Calculated properties

r²SCAN+D3(BJ)-ATM run on monoclinic Cs3K9In2As6 in Pm (remark: doubtful: it includes the strain energy of another functional's geometry) finished: energy of mixing from Cs6InAs3 and K6InAs3 in the P21/m structure = 14.14 meV/atom